First-principles data

1. CsKO5Rb2Sb2 (Cm, #8): DFT (r2SCAN) hole mass (at 9° from [10−1]) 2.3 m_e, hole mass (at 5° from [101]) 4.4 m_e, hole mass (along b) 9.7 m_e
2. Br8Cu2NaU (P-1, #2): r2SCAN+U hole mass (at 4° from a) 1.6 m_e, hole mass (at 3° from [01−1]) 11 m_e
3. Ba3LuB9O18 (P63/m): DFT (r2SCAN) hole mass (in the ab plane) 4.5 m_e, hole mass (along c) 19 m_e
4. Ag2Ba2CeS5 (C2/m, #12): r2SCAN+rVV10 hole mass (along b) 0.56 m_e, hole mass (at 7° from a) 1.5 m_e, hole mass (at 7° from the normal to the ab plane) 6.9 m_e
5. C2H8N4O6Zn (P-1, #2): r2SCAN+rVV10 hole mass (at 17° from the normal to the ab plane) 6.8 m_e, hole mass (at 5° from [110]) 16 m_e
6. CrGeNO (Pmc2_1, #26): DFT (r2SCAN) hole mass (along a) 1.3 m_e, hole mass (along c) 2.3 m_e
7. SrBi2O4 (C2/m): r2SCAN+rVV10 hole mass (at 33° from a) 1.1 m_e, hole mass (along b) 2.4 m_e, hole mass (at 33° from the normal to the ab plane) 24 m_e
8. Ce2MgRb2S6 (C2/m, #12): r2SCAN+rVV10 hole mass (along a) 2.5 m_e, hole mass (along b) 2.9 m_e, hole mass (normal to the ab plane) 9.1 m_e
9. K3O2Rb (P-4m2, #115): DFT (r2SCAN) hole mass (in the ab plane) 5.8 m_e, hole mass (along c) 3.7 m_e
10. O8SnSrV2 (C2/c, #15): DFT (r2SCAN) hole mass (along b) 1.6 m_e, hole mass (at 10° from the normal to the ab plane) 8.1 m_e, hole mass (at 10° from a) 17 m_e
11. Y2Te3 (R-3m): r2SCAN+rVV10 hole mass (in the ab plane) 1.5 m_e, hole mass (along c) 0.29 m_e
12. CuO6RuSr2 (Cm, #8): DFT (r2SCAN) hole mass (at 5° from the normal to the bc plane) 11 m_e, hole mass (across that direction) 1.9 m_e